diamond cubic Si (Fd-3m), V_Si-Zn_Si pair, charge -2, spin 1, about C3v symmetry, nucleus: Si with 4 Si at 2.35 to 2.37 Å, 2.37 Å from the atom with the most spin, mean of 6 alike by r2SCAN on HSE06 geometries (remark: rough, as it's sensitive to the k-mesh; the isotropic part lacks core polarization) -> isotropic part of the ²⁹Si hyperfine tensor -8.32 MHz, anisotropic part b of the silicon-29 hyperfine interaction (where A∥ = a + 2b) -1.98 MHz